First-principles data

1. ZrIn<sub>2</sub>Al (I4/mmm, #139), (1 0 0) slab, 4.1 Å film: HSE06 computed band gap 0.00 eV
2. magnesium titanium trioxide (P-1, #2): r2SCAN ΔH<sub>f</sub> -3.11 eV/atom [experimental value: MgTiO3 (trigonal, R-3): formation enthalpy -1572.6 kJ/mol (298 K)]
3. CaSc<sub>2</sub>Zr<sub>3</sub>N<sub>6</sub> (P-1, #2), H<sub>i</sub><sup>×</sup>, 36-atom cell, from the pure elements: PBEsol (remark: doubtful: it relaxed to a cell whose proportions differ from the given one's by over 8%) E<sub>f</sub> 1.09 eV
4. Hf4NbZn5 (P4/mmm), (101) surface, 13.0 Å film: HSE06 (remark: doubtful: it includes the strain energy of another functional's geometry) surface energy per unit area 1.99 J m-2
5. Ba<sub>3</sub>SrTa<sub>2</sub>O<sub>9</sub> (P-3m1, #164), Al<sub>Ta</sub>, 1 in 4: r2SCAN computed widest band gap in the vicinity of the Fermi level 3.005 eV, computed electronic gap between occupied and empty levels 0.294 eV
6. Ga<sub>3</sub>BN<sub>2</sub>As<sub>2</sub> (Cm, #8): r2SCAN electronic DOS in a window of about ±0.4 eV centered on the Fermi energy 0.050 states/eV per atom
7. wurtzite GaN (P63mc), Sb substituting for Ga, 1 in 18: r2SCAN ΔE<sub>sub</sub> 4.95 eV
8. MgPbSSe (P-6m2, #187), Te<sub>S</sub> (next to 6 Mg), 1 in 8: HSE06 computed widest band gap in the vicinity of the Fermi level 1.189 eV, computed electronic gap between occupied and empty levels 1.189 eV
9. Mg2MnGaN4 (Pmn21), (010) surface, 11.4 Å film: HISS largest atomic spin magnetic moment 1.996 Bohr magnetons
10. Cd<sub>8</sub>Hg<sub>2</sub>TeS<sub>3</sub>Se<sub>6</sub> (Pm, #6): PBEsol computed band gap 0.00 eV
11. Ga4NAs2Sb (I-4), O substituting for N, 1 in 4: r2SCAN ΔE<sub>sub</sub> -1.58 eV
12. Mo<sub>3</sub>Co (Pm-3n, #223), Ni<sub>Co</sub>, 1 in 8: MS1 electronic DOS in a window of about ±0.4 eV centered on the Fermi energy 0.862 states/eV per atom, spin polarisation near the Fermi level -14.66 %, total spin moment per cell 12.78 Bohr magnetons, largest atomic spin magnetic moment 1.477 Bohr magnetons
13. Ta<sub>4</sub>NbGe<sub>3</sub> (I4/mcm, #140): PBEsol average volume per atom 16.2 A^3/atom
14. Mg3HgSe4 (Pmn21), Bi substituting for Hg, 1 in 4: HSE06 ΔE<sub>sub</sub> 1.50 eV
15. Pd8SbSe2 (C2/m), (100) surface, 7.0 Å film: PBEsol surface energy per unit area 0.72 J m-2
16. Ti<sub>4</sub>Fe<sub>3</sub>Ir (P4/mmm, #123): PBEsol magnetic moment 0.06 Bohr magnetons per atom
17. Ti<sub>3</sub>MoIr<sub>2</sub> (Cmmm, #65), (1 0 0) slab, 4.4 Å film: PBEsol E<sub>vac</sub> − E<sub>F</sub> 4.45 eV
18. SrLaAgS<sub>2</sub>Te (Cmcm, #63), Bi<sub>Te</sub>, 25% Bi: r²SCAN+rVV10 (remark: doubtful: the k-mesh, or the interpolation on it, may be too coarse) total spin moment per cell 0.333 Bohr magnetons, largest atomic spin magnetic moment 0.091 Bohr magnetons
19. LiCuGa2Se4 (I-42m): r2SCAN elastic modulus C<sub>33</sub> 77.16 GPa, elastic modulus C<sub>44</sub> 32.24 GPa, Γ-point frequency of the computational cell's topmost phonon branch 378.2 1/cm, Poisson's ratio (Hill) 0.299, polycrystalline longitudinal elastic wave velocity v<sub>l</sub> 4.285 km/s, speed of sound (shear waves, polycrystal) 2.295 km/s
20. W<sub>2</sub>B<sub>3</sub> (Imm2, #44), (1 0 0) slab, 12.1 Å film: PBEsol E<sub>vac</sub> − E<sub>F</sub> 5.09 eV
21. Pt<sub>2</sub>SSe<sub>3</sub>, In<sub>Pt</sub> (next to 6 Se) in a sheet, 1 in 12: PBEsol total spin moment per cell 0.914 Bohr magnetons, largest atomic spin magnetic moment 0.097 Bohr magnetons
22. BaAu<sub>3</sub>Bi<sub>3</sub> (P6<sub>3</sub>/m, #176), (0001) slab, 12.0 Å film: PBEsol surface energy per unit area 0.53 J m-2
23. ZnInGaSnN<sub>4</sub> (Pm, #6): GAM speed of sound (shear waves, polycrystal) 3.333 km/s, θ<sub>D</sub>^el 453.1 K
24. BaCu2O2 (I41/amd), Pb substituting for Cu, 1 in 12: PBEsol (remark: doubtful) total spin moment per cell 0.108 Bohr magnetons, largest atomic spin magnetic moment 0.015 Bohr magnetons